Computed values

## V5O8(PO4)3 (P-4)
DFT-HSE06 results
ΔH_f: -2.33 eV/atom

## PbSiTeO6 (P312)
DFT-r2SCAN results
ΔH_f: -1.77 eV/atom

## NaBaHfSbO6 (P42/nnm)
DFT-HSE06 results
ΔH_f: -2.52 eV/atom

## Pb2MgNb2O10 (P42/mnm)
DFT-r2SCAN results
ΔH_f: -2.12 eV/atom

## TiMoCrAl2C2 (R3m)
DFT-r2SCAN results
ΔH_f: -0.41 eV/atom

## Co5Ir (R3m)
DFT-r2SCAN results
ΔH_f: 0.06 eV/atom

## LiLa2AsO6 (R-3)
DFT-HSE06 results
ΔH_f: -2.70 eV/atom

## Nb5Co (Cmmm)
DFT-r2SCAN results
ΔH_f: 0.04 eV/atom

## NaNi2CoO6 (P2/m)
r2SCAN+U+rVV10 results
ΔH_f: -1.07 eV/atom

## SrGaSbO (P63mc)
r2SCAN+rVV10 results
ΔH_f: -1.65 eV/atom

## strontium peroxide (Pa-3)
DFT-r2SCAN results
ΔH_f: -1.99 eV/atom
lab value: SrO2 (I4/mmm): formation enthalpy -633.4 kJ/mol (298 K)

## Na2La2AlNb2O10 (I4/mmm)
DFT-r2SCAN results
ΔH_f: -3.08 eV/atom

## CeThO4 (P-3m1)
DFT-r2SCAN results
ΔH_f: -3.88 eV/atom

## hafnium silicon selenide (P4/nmm)
DFT-r2SCAN results
ΔH_f: -1.10 eV/atom

## Nb11MnSi24 (C222)
DFT-r2SCAN results
ΔH_f: -0.49 eV/atom

## Zr7AgGa2 (P4/mmm)
DFT-r2SCAN results
ΔH_f: -0.30 eV/atom

## CaTiN2 (P4/nmm)
DFT-r2SCAN results
ΔH_f: -1.64 eV/atom

## ordered Mg0.3Zn0.7F2 (Cmmm)
DFT-r2SCAN results
ΔH_f: -2.96 eV/atom

## CuPt3O4 (Pmmm)
DFT-r2SCAN results
ΔH_f: -0.52 eV/atom

## Zr3Co5Si (P-3m1)
DFT-r2SCAN results
ΔH_f: -0.38 eV/atom

## LaThSiO4N (P21/c)
DFT-r2SCAN results
ΔH_f: -3.15 eV/atom

## MgZnSi2As4 (I-4)
r2SCAN+rVV10 results
ΔH_f: -0.32 eV/atom

## B1 magnesium telluride
r2SCAN+rVV10 results
ΔH_f: -0.99 eV/atom
lab value: MgTe (phase not stated): formation enthalpy -209.3 kJ/mol (298.15 K)

## HgPt17S36 (P-3m1)
HSE06+D3 results
ΔH_f: -0.37 eV/atom